Calculated properties

crystal; case; theory; remark; result
amorphous SiO2 with 4.1 OH per nm²; "reaction O-H* + Mo(C6H6)2 → O-Mo(C6H6)(C6H6·H)* at a full inhibitor layer of (dimethylamino)trimethylsilane (bound by SiMe3(NMe2) + H* → SiC3H9* + C2H7N; 2.8 per nm²), less one molecule per cell,, 1.45 nm² cell, gas at 10 Pa"; transition-state theory on r²SCAN+rVV10; "not checked against measurements; a structure isn't fully relaxed; one patch of a glass that a learned potential made; the slab has a lower form; with estimated vibrations"; log10 of the forward rate per site in s⁻¹, ignoring the reverse reaction (250 °C) -14.4
Mo(110), with half a layer of O in threefold hollows (2×1); reaction Hf(NMe2)4 → HfC6H18N3* + C2H6N* (Hf(NMe2)4 = tetrakis(dimethylamido)hafnium), 1.12 nm² cell, gas at 10 Pa; transition-state theory on rev-vdW-DF2//r²SCAN+rVV10; "this method missed its lab check on sticking probabilities; no saddle was found; the adsorbed molecule has a nearly broken bond"; log10 of the forward rate per site in s⁻¹, ignoring the reverse reaction (250 °C) 4.1
clean TiN(100); "reaction Ru(dmbd)(CO)3 → Ru(dmbd)(CO)2* + CO* (Ru(dmbd)(CO)3 = tricarbonyl(2,3-dimethylbutadiene)ruthenium) at a full inhibitor layer of acetic acid (bound by AcOH → C2H3O2* + ½ H2; 5.6 per nm²), less one molecule per cell,, 1.78 nm² cell, gas at 10 Pa"; transition-state theory on optB88-vdW//r²SCAN+rVV10; "not checked against measurements; its electronic state is in doubt; no saddle was found; the products lie above the transition state; with estimated vibrations"; log10 of the forward rate per site in s⁻¹, ignoring the reverse reaction (250 °C) -2.1
amorphous Al2O3 with 7.2×10¹⁴ OH/cm²; reaction O-H* + IMe → O* and (IMe·H)* (IMe = 1,3-dimethylimidazol-2-ylidene), 1.11 nm² cell, gas at 10 Pa; transition-state theory on optB88-vdW//r²SCAN+rVV10; "r2SCAN+rVV10 missed its lab check on sticking probabilities; no saddle was found; one patch of a glass that a learned potential made; the slab has a lower form"; log10 of the forward rate per site in s⁻¹, ignoring the reverse reaction (250 °C) 4.4
bare W(110); "reaction Si2Cl6 → Si(SiCl3)Cl2* + Cl* at a full inhibitor layer of butanethiol (bound by BuSH → C4H9* + S* + ½ H2; 2.7 per nm²), less one molecule per cell,, 1.48 nm² cell, gas at 10 Pa"; transition-state theory on optB88-vdW//r²SCAN+rVV10; "not checked against measurements; with estimated vibrations"; log10 of the forward rate per site in s⁻¹, ignoring the reverse reaction (400 °C) 4.1